First-principles data

| compound | symmetry | functional | B$_0$ [GPa] |
|---|---|---|---|
| Cs4Bi2O5 | P21/m | r²SCAN+rVV10 | 20 |
| Ca7Mn8Si17O48 | P1 | r²SCAN+U | 97 |